Relaxed structures from a DFT study of S on C's site at the C core of the 30° Shockley partial in SiC (F-43m)

They can include metastable forms and reference structures, such as a clean host or a free molecule. Learned potentials proposed many of the starting structures, and made any amorphous part.

The defect in the dipole's cell (C287SSi288), relaxed in r2SCAN:
576
Lattice="16.4965 -15.1155 0.7512 15.6266 15.1155 -0.6638 0 0 12.3218" pbc="T T T"
C 9.611 7.228 -0.269
Si 20.346 5.351 -0.166
C 20.327 7.23 -0.171
Si 11.41 7.854 -0.186
Si 22.097 7.873 -0.227
C 11.423 9.747 -0.165
C 16.861 2.198 -0.053
Si 13.284 2.821 -0.091
Si 18.623 2.832 -0.078
C 13.232 4.71 -0.14
C 18.578 4.716 -0.122
Si 15.012 5.337 -0.12
C 14.992 7.224 -0.13
Si 16.773 7.85 -0.127
C 16.774 9.736 -0.102
Si 13.22 10.37 -0.105
Si 18.555 10.358 -0.123
C 18.576 12.244 -0.073
Si 11.615 0.293 0.04
Si 16.94 0.312 0.031
C 13.264 12.26 -0.034
Si 15.062 12.895 -0.016
C 9.884 -0.337 0.097
Si 9.952 -2.22 0.216
Si 20.633 -2.187 0.181
C 22.52 -5.335 0.321
C 8.22 -2.901 0.346
C 24.321 -2.762 0.336
Si 8.237 -4.75 0.36
Si 24.315 -4.681 0.39
C 6.461 -5.376 0.454
Si 4.733 -2.269 0.525
C 4.785 -0.377 0.625
Si 26.147 -2.175 0.655
Si 3.074 0.286 0.723
C 31.667 -0.323 0.849
Si 4.926 2.888 0.753
Si 29.917 0.316 0.9
C 3.204 2.2 0.895
C 26.299 -0.287 0.957
C 5.088 4.725 1.046
Si 26.52 2.895 1.138
C 26.545 4.764 1.168
Si 6.917 5.318 1.18
Si 8.713 7.875 1.243
C 8.813 2.147 1.329
C 24.75 2.347 1.258
C 10.538 4.702 1.334
Si 22.997 5.393 1.286
C 22.986 7.259 1.294
Si 10.607 2.802 1.382
Si 21.274 2.848 1.402
C 15.911 4.711 1.429
C 21.239 4.73 1.366
Si 12.33 5.336 1.383
Si 17.684 5.34 1.418
C 12.31 7.227 1.368
C 17.662 7.224 1.41
Si 14.1 7.852 1.407
Si 19.438 7.852 1.381
C 14.107 9.743 1.434
C 19.432 9.731 1.404
Si 15.895 10.368 1.449
C 23.087 -0.311 1.492
C 14.192 2.196 1.473
C 19.52 2.206 1.466
Si 15.96 2.825 1.475
C 15.932 12.26 1.51
Si 17.722 12.888 1.496
C 12.527 -0.324 1.603
C 17.85 -0.317 1.583
Si 8.944 0.243 1.633
Si 14.28 0.308 1.574
Si 19.603 0.321 1.552
Si 24.725 0.53 1.593
C 14.393 -12.903 1.695
Si 16.172 -12.271 1.674
C 16.226 -10.381 1.733
Si 18.006 -9.749 1.742
C 14.449 -5.347 1.75
Si 16.219 -4.717 1.738
C 16.177 -2.833 1.686
Si 12.603 -2.209 1.695
Si 17.944 -2.201 1.684
Si 12.688 -9.735 1.779
C 12.692 -7.857 1.795
C 18.03 -7.862 1.766
Si 14.463 -7.229 1.764
Si 19.814 -7.233 1.802
C 19.811 -5.346 1.783
Si 10.885 -4.726 1.805
Si 21.598 -4.711 1.831
C 10.85 -2.848 1.761
C 21.558 -2.824 1.766
Si 23.333 -2.159 1.787
C 23.416 -7.892 1.925
Si 9.135 -7.236 1.886
C 9.122 -5.367 1.892
Si 7.375 -2.28 1.938
C 25.219 -5.332 1.967
Si 5.582 -4.76 2.018
C 7.384 -0.489 2.022
Si 27.027 -4.726 2.114
C 5.583 -2.887 2.06
C 27.063 -2.835 2.19
Si 5.733 -0.053 2.185
Si 28.88 -2.217 2.265
C 2.19 -0.321 2.269
Si 0.436 0.311 2.321
C 29.022 -0.323 2.418
Si 27.29 0.323 2.506
S 5.99 2.147 2.535
C 27.374 2.223 2.647
Si 25.66 5.388 2.728
Si 23.89 2.95 2.826
C 7.836 4.687 2.786
C 23.878 4.801 2.815
Si 9.647 5.348 2.849
C 9.617 7.24 2.813
C 22.165 2.224 2.942
Si 8.109 2.832 2.854
C 13.232 4.709 2.943
Si 20.347 5.35 2.915
C 20.327 7.229 2.91
Si 11.416 7.862 2.895
Si 22.099 7.867 2.854
C 11.423 9.754 2.916
Si 22.225 0.333 3.042
C 11.509 2.183 2.975
C 16.864 2.198 3.026
Si 13.287 2.819 2.995
Si 18.625 2.832 3.001
C 18.579 4.716 2.957
Si 15.013 5.337 2.962
C 14.992 7.224 2.951
Si 16.773 7.85 2.955
C 16.774 9.737 2.98
Si 13.219 10.373 2.977
Si 18.555 10.358 2.962
C 18.577 12.247 3.018
C 13.257 12.264 3.049
C 15.197 -0.32 3.123
C 20.489 -0.31 3.119
Si 11.626 0.288 3.14
Si 16.949 0.312 3.108
Si 15.055 12.896 3.067
C 17.053 -12.905 3.203
Si 18.838 -12.27 3.216
C 13.514 -2.84 3.237
C 18.857 -2.832 3.249
Si 15.273 -2.204 3.212
C 9.883 -0.353 3.222
Si 13.521 -12.265 3.254
C 13.565 -10.377 3.303
C 18.899 -10.383 3.284
Si 20.684 -9.756 3.339
Si 15.34 -9.747 3.282
C 15.355 -7.861 3.301
Si 11.801 -7.232 3.345
Si 17.132 -7.231 3.302
C 11.787 -5.357 3.332
C 17.122 -5.346 3.287
Si 13.551 -4.721 3.288
Si 18.9 -4.716 3.305
Si 9.966 -2.233 3.315
Si 20.63 -2.193 3.265
C 10.033 -7.864 3.402
C 20.721 -7.867 3.357
Si 22.517 -7.239 3.435
C 22.522 -5.333 3.401
C 24.329 -2.752 3.412
C 6.464 -5.38 3.539
Si 8.242 -4.763 3.464
Si 24.318 -4.678 3.469
C 8.225 -2.897 3.483
Si 4.733 -2.272 3.655
Si 26.176 -2.186 3.733
C 4.829 -0.365 3.779
Si 3.088 0.291 3.839
C 31.65 -0.322 3.93
C 26.414 -0.32 4.048
Si 29.899 0.316 3.988
Si 24.77 0.528 3.957
C 3.218 2.207 4.016
Si 26.533 2.902 4.221
C 5.09 4.746 4.158
C 26.55 4.768 4.247
C 24.779 2.341 4.343
Si 4.935 2.908 4.287
Si 6.918 5.33 4.293
Si 8.713 7.878 4.328
C 10.536 4.696 4.42
C 21.237 4.728 4.447
Si 22.995 5.39 4.375
C 12.309 7.225 4.449
C 22.987 7.253 4.377
C 8.807 2.131 4.453
C 19.517 2.205 4.547
Si 10.613 2.796 4.497
Si 21.271 2.847 4.485
C 15.913 4.712 4.51
Si 12.33 5.334 4.468
Si 17.686 5.34 4.499
C 17.662 7.223 4.49
Si 19.437 7.849 4.463
Si 14.099 7.851 4.489
C 14.105 9.74 4.514
C 19.431 9.727 4.486
Si 15.892 10.367 4.53
C 23.196 -0.274 4.598
Si 14.305 0.308 4.649
Si 19.593 0.321 4.641
C 14.2 2.196 4.555
Si 15.966 2.827 4.555
C 15.924 12.258 4.59
Si 17.707 12.891 4.581
C 12.568 -0.33 4.674
C 17.844 -0.317 4.667
C 14.387 -12.903 4.775
Si 16.167 -12.27 4.756
C 16.224 -10.38 4.813
Si 18.005 -9.747 4.829
C 18.03 -7.86 4.847
Si 14.463 -7.228 4.845
C 14.449 -5.347 4.831
Si 16.219 -4.717 4.818
C 10.879 -2.869 4.835
C 16.177 -2.834 4.767
C 21.574 -2.81 4.845
Si 12.624 -2.216 4.773
Si 17.942 -2.201 4.765
Si 8.94 0.222 4.78
Si 12.69 -9.733 4.859
C 12.693 -7.856 4.875
Si 19.816 -7.23 4.885
C 19.815 -5.341 4.863
Si 10.898 -4.746 4.882
Si 21.604 -4.703 4.912
Si 23.363 -2.14 4.875
C 23.417 -7.885 5.005
Si 9.144 -7.262 4.961
C 9.142 -5.41 4.962
C 25.218 -5.33 5.049
Si 5.582 -4.774 5.105
Si 7.355 -2.312 5.087
Si 27.025 -4.726 5.201
C 5.581 -2.906 5.159
C 27.057 -2.835 5.284
C 2.163 -0.324 5.346
Si 28.872 -2.211 5.353
Si 0.422 0.311 5.398
Si 5.706 0.261 5.388
C 28.995 -0.316 5.518
Si 27.242 0.336 5.604
C 5.954 2.172 5.639
C 7.345 -0.493 5.664
C 27.371 2.229 5.732
Si 25.659 5.38 5.811
Si 7.819 2.757 5.899
Si 23.895 2.905 5.895
C 7.813 4.67 5.859
C 23.882 4.774 5.891
Si 9.618 5.323 5.932
C 9.61 7.229 5.893
Si 22.098 7.859 5.935
C 22.162 2.224 6.018
C 13.234 4.711 6.024
C 18.579 4.715 6.039
Si 15.015 5.338 6.043
Si 20.346 5.348 5.996
C 14.992 7.225 6.032
C 20.327 7.225 5.991
Si 11.409 7.854 5.976
Si 16.773 7.851 6.036
C 11.422 9.747 5.996
Si 18.552 10.362 6.042
Si 22.258 0.344 6.105
C 11.526 2.182 6.058
C 16.865 2.198 6.109
Si 13.295 2.823 6.077
Si 18.625 2.832 6.083
C 16.772 9.737 6.06
Si 13.218 10.369 6.057
C 18.566 12.248 6.095
C 13.258 12.259 6.127
Si 15.053 12.895 6.147
C 15.198 -0.32 6.211
C 20.505 -0.304 6.184
Si 11.682 0.288 6.196
Si 16.95 0.312 6.193
C 17.036 -12.904 6.286
Si 13.518 -12.265 6.338
Si 18.814 -12.27 6.322
C 13.519 -2.84 6.323
C 18.859 -2.829 6.328
Si 15.276 -2.204 6.296
Si 20.633 -2.187 6.341
C 9.984 -0.368 6.252
C 13.563 -10.376 6.385
C 18.896 -10.378 6.369
Si 15.339 -9.746 6.364
C 15.354 -7.86 6.382
C 20.717 -7.854 6.445
Si 11.801 -7.237 6.428
Si 17.131 -7.229 6.384
C 11.79 -5.361 6.418
C 17.122 -5.344 6.368
Si 13.553 -4.722 6.372
Si 18.901 -4.714 6.386
Si 9.999 -2.261 6.38
Si 20.684 -9.736 6.452
C 10.033 -7.872 6.488
Si 22.516 -7.235 6.519
C 22.52 -5.332 6.482
Si 8.265 -4.823 6.523
C 8.281 -3.002 6.513
C 24.32 -2.761 6.497
C 6.47 -5.394 6.617
Si 24.315 -4.679 6.552
Si 4.711 -2.235 6.721
Si 26.147 -2.174 6.816
C 4.734 -0.338 6.847
Si 3.04 0.308 6.921
C 31.651 -0.323 7.008
C 26.299 -0.287 7.117
Si 29.907 0.317 7.06
C 3.224 2.209 7.085
Si 5.053 2.806 7.184
C 5.095 4.71 7.231
Si 26.519 2.894 7.3
C 26.545 4.762 7.333
C 7.377 -0.511 7.419
C 24.749 2.347 7.419
Si 6.906 5.319 7.364
Si 22.998 5.386 7.448
Si 8.71 7.873 7.407
C 8.793 2.14 7.483
C 10.533 4.7 7.494
C 21.239 4.727 7.527
Si 12.323 5.333 7.547
C 12.307 7.224 7.529
C 22.989 7.249 7.455
Si 19.439 7.852 7.542
C 14.198 2.196 7.637
C 19.521 2.205 7.628
Si 10.58 2.804 7.554
Si 15.964 2.827 7.637
Si 21.275 2.846 7.564
C 15.913 4.712 7.59
Si 17.686 5.341 7.579
C 17.663 7.224 7.57
Si 14.097 7.851 7.569
C 14.104 9.74 7.595
C 19.435 9.732 7.562
Si 15.891 10.367 7.611
C 17.852 -0.317 7.748
C 23.087 -0.311 7.654
Si 9.018 0.249 7.716
Si 14.299 0.308 7.738
Si 19.605 0.321 7.715
C 15.921 12.257 7.671
Si 17.706 12.893 7.659
Si 16.161 -12.268 7.841
Si 17.945 -2.2 7.847
C 12.557 -0.328 7.764
Si 24.725 0.529 7.755
C 14.385 -12.902 7.857
C 16.221 -10.378 7.895
Si 12.687 -9.736 7.942
Si 18.003 -9.745 7.912
C 18.027 -7.858 7.929
Si 14.462 -7.229 7.927
C 14.45 -5.347 7.914
C 19.809 -5.341 7.946
Si 16.22 -4.716 7.9
C 10.878 -2.865 7.923
C 16.179 -2.833 7.851
C 21.557 -2.822 7.927
Si 12.623 -2.214 7.858
Si 23.333 -2.158 7.948
C 12.692 -7.858 7.959
Si 9.145 -7.261 8.049
Si 19.812 -7.227 7.97
Si 10.897 -4.743 7.967
Si 21.597 -4.709 7.994
Si 7.379 -2.315 8.007
C 23.415 -7.886 8.084
C 9.142 -5.408 8.053
C 25.219 -5.332 8.128
Si 5.585 -4.76 8.174
C 5.594 -2.889 8.207
Si 27.025 -4.727 8.276
Si 5.82 0.231 8.343
C 27.061 -2.835 8.352
Si 28.877 -2.218 8.427
C 2.142 -0.326 8.43
Si 0.411 0.314 8.483
C 29.018 -0.324 8.581
Si 27.288 0.323 8.669
C 5.997 2.139 8.68
C 27.37 2.222 8.81
C 7.816 4.663 8.93
Si 25.661 5.388 8.896
Si 7.831 2.737 8.955
Si 23.89 2.95 8.988
C 23.878 4.8 8.979
Si 9.614 5.32 9.007
C 9.61 7.228 8.972
Si 22.1 7.867 9.011
C 11.502 2.186 9.127
C 22.166 2.225 9.104
C 13.229 4.709 9.102
C 18.58 4.716 9.118
Si 15.011 5.337 9.122
Si 20.348 5.351 9.075
C 14.991 7.224 9.111
C 20.328 7.229 9.069
Si 11.408 7.854 9.056
Si 16.773 7.852 9.115
C 11.419 9.75 9.077
C 16.776 9.738 9.139
Si 13.216 10.37 9.138
Si 18.558 10.366 9.118
Si 22.225 0.333 9.204
C 16.865 2.198 9.188
Si 13.279 2.82 9.153
Si 18.625 2.832 9.163
C 13.253 12.262 9.211
C 18.583 12.252 9.166
Si 15.051 12.895 9.228
C 9.877 -0.348 9.312
C 15.195 -0.32 9.293
C 20.49 -0.309 9.282
Si 11.621 0.294 9.271
Si 16.949 0.312 9.274
C 17.04 -12.902 9.363
Si 13.516 -12.265 9.416
Si 18.835 -12.272 9.378
C 18.896 -10.379 9.446
Si 15.337 -9.745 9.444
C 13.515 -2.838 9.406
C 18.857 -2.829 9.412
Si 9.964 -2.231 9.449
Si 15.273 -2.204 9.378
Si 20.63 -2.192 9.428
C 13.562 -10.376 9.466
Si 20.693 -9.76 9.506
C 15.353 -7.859 9.464
C 20.718 -7.863 9.52
Si 11.801 -7.231 9.512
Si 17.129 -7.228 9.465
C 11.788 -5.356 9.502
C 17.121 -5.344 9.45
Si 13.552 -4.72 9.455
Si 18.899 -4.713 9.467
C 10.033 -7.865 9.575
Si 22.515 -7.238 9.596
C 22.521 -5.33 9.562
Si 8.245 -4.763 9.591
Si 24.318 -4.678 9.631
C 8.233 -2.902 9.559
C 24.329 -2.752 9.574
C 6.467 -5.382 9.69
Si 4.744 -2.23 9.783
Si 26.176 -2.187 9.895
C 4.808 -0.341 9.868
Si 3.083 0.299 9.959
C 31.64 -0.324 10.096
Si 24.771 0.528 10.12
C 3.235 2.202 10.147
C 26.414 -0.32 10.211
Si 29.894 0.316 10.152
Si 5.064 2.792 10.187
C 5.099 4.703 10.294
Si 26.533 2.903 10.385
C 26.55 4.769 10.414
Si 6.908 5.314 10.428
C 24.779 2.342 10.506
Si 22.995 5.396 10.537
C 22.985 7.261 10.539
Si 8.71 7.872 10.484
C 8.786 2.151 10.568
Si 10.569 2.803 10.631
Si 21.271 2.849 10.647
C 10.532 4.7 10.574
C 21.238 4.731 10.608
Si 12.322 5.333 10.625
C 12.308 7.224 10.608
Si 14.097 7.851 10.648
Si 19.438 7.852 10.621
C 19.433 9.729 10.641
C 14.192 2.195 10.713
C 19.517 2.206 10.709
Si 15.961 2.825 10.715
C 15.911 4.711 10.67
Si 17.685 5.34 10.659
C 17.662 7.223 10.65
C 14.106 9.74 10.674
Si 15.894 10.367 10.689
C 15.929 12.258 10.748
Si 17.718 12.889 10.729
C 12.526 -0.324 10.834
C 17.842 -0.317 10.831
C 23.197 -0.274 10.76
Si 8.931 0.256 10.83
Si 14.28 0.308 10.812
Si 19.592 0.322 10.803
C 14.381 -12.903 10.936
Si 16.16 -12.269 10.912
C 16.175 -2.833 10.932
Si 12.605 -2.209 10.934
Si 17.941 -2.2 10.929
C 7.331 -0.471 10.942
C 16.221 -10.379 10.974
Si 12.69 -9.732 11.024
Si 18.003 -9.745 10.982
C 12.693 -7.854 11.041
C 18.028 -7.857 11.008
Si 14.463 -7.227 11.009
Si 19.814 -7.226 11.041
C 14.448 -5.346 10.996
C 19.814 -5.337 11.024
Si 10.886 -4.726 11.044
Si 16.218 -4.716 10.982
C 10.854 -2.848 10.996
C 21.575 -2.81 11.007
Si 23.363 -2.14 11.036
Si 9.136 -7.238 11.126
C 9.125 -5.372 11.124
Si 21.604 -4.703 11.073
Si 7.351 -2.25 11.123
C 23.416 -7.89 11.163
C 25.218 -5.333 11.209
Si 5.583 -4.761 11.251
C 5.586 -2.901 11.284
Si 27.024 -4.728 11.361
C 27.057 -2.836 11.445
Si 5.791 0.24 11.432
Si 28.872 -2.212 11.515
C 2.175 -0.327 11.492
Si 0.43 0.309 11.552
C 28.997 -0.317 11.683
C 5.967 2.159 11.74
Si 27.243 0.335 11.768
C 27.373 2.228 11.895
Si 7.823 2.748 12.024
C 7.815 4.666 12.011
Si 25.656 5.39 11.973
Si 23.895 2.909 12.057
C 23.882 4.78 12.053
Si 9.618 5.321 12.084
C 11.513 2.187 12.202
C 22.162 2.226 12.179
C 20.506 -0.304 12.345
Si 22.259 0.345 12.266
C 17.038 -12.906 12.435
Si 18.818 -12.275 12.424
C 15.183 -0.319 12.37
Si 13.519 -12.266 12.5
C 13.565 -10.377 12.547
C 18.896 -10.382 12.519
Si 15.34 -9.747 12.524
C 15.355 -7.86 12.544
Si 17.132 -7.23 12.544
C 17.123 -5.345 12.53
Si 13.547 -4.717 12.533
Si 18.902 -4.714 12.546
C 13.505 -2.835 12.483
C 18.86 -2.829 12.49
Si 15.266 -2.204 12.457
Si 20.686 -9.742 12.556
C 20.718 -7.858 12.594
Si 11.798 -7.227 12.59
C 11.78 -5.35 12.579
C 10.027 -7.854 12.65
Si 22.517 -7.24 12.672
